First-principles data

At the DFT-r2SCAN level, Au4In3SnSb4 (Cm) shows a density of states within about 0.4 eV of the Fermi level of 0.341 states/eV per atom.
At the DFT-PBEsol level, ordered Sn0.5Ge0.5Se0.5Te0.5 (11-20) (R3m, No. 160) (thickness t = 4.2 Å) shows a surface energy of 0.27 J/m².
At the DFT-HSE06 level, PdZrSb2 (100) (P4/nmm, No. 129) (thickness t = 6.3 Å) shows a calculated band gap of 0.00 eV.
At the DFT-PBEsol level, Cs2ReFBr5 (100) (I4mm, No. 107) (thickness t = 14.9 Å) (remark: not the ground state) shows a largest spin moment on one atom of 1.515 μB.
According to DFT-HSE06, BaBF5 (Pmn2_1, No. 31) has a volume of 13.9 Å³ per atom.
According to DFT-PBEsol, a neutral rhodium vacancy in RhCu5 (R32, No. 155) (supercell size: 24 atoms, chemical potential limit: Cu-rich) has a formation energy of 1.33 eV.
According to PET-OMat-S (machine-learned potential), a neutral silicon vacancy (site 4 of 4) in Sn2Si4C3Ge3 (P1, No. 1) (supercell size: 24 atoms, reference: pure elements) has a formation energy of -0.24 eV.
At the r²SCAN+D4 level, a (10-10) slab of cadmoselite (CdSe) (thickness t = 3.7 Å) (remark: doubtful: it includes the strain energy of another functional's geometry) shows a surface energy of 0.36 J/m².